Calculations on the point defect Au_Cu (next to 8 Al) in monoclinic Al7Cu2NiPt2 in No. 8 (x_Au = 25%) with rMS-RPBEl yield a density of states within about 0.4 eV of the Fermi level of 0.407 states/eV per atom.
With DFT-LDA, we obtain for InAl2PSb2 in P3m1 an elastic Debye temperature of 284.1 K.
With DFT (PBEsol), we obtain for monoclinic Sn3Pb3Te2Se4 in No. 8 a mean distance from Te to its 6 nearest neighbours of 3.123 Å and a mean distance from Se to its 6 nearest neighbours of 3.056 Å.
With r2SCAN+SOC, we obtain for the point defect Zr_Ti (site 4 of 4) in tetragonal Ti4Hf3N7 in No. 107 (x_Zr = 25%) a density of states within about 0.4 eV of the Fermi level of 0.359 states/eV per atom.